Calculated properties

We ran r²SCAN on an O atom (bonded to 2 In and 2 Zn; 3.14 Å from the defect) at interstitial H (charge -1; as H on metal; nearest metals Zn at 1.6 Å, Zn at 1.7 Å, In at 2.9 Å, In at 2.9 Å and Zn at 3.0 Å) in amorphous oxide with a metal composition of In:Ga:Zn = 1:1:4 (remark: such values missed their lab check; a learned potential made the glass; usually not the lowest form at this charge) and found that its ¹⁷O quadrupolar coupling constant C_Q is 3.51 MHz and its EFG asymmetry parameter η is 0.50.